YCo3 (P63/mmc), no spin by r²SCAN => ΔH_f 0.14 eV/atom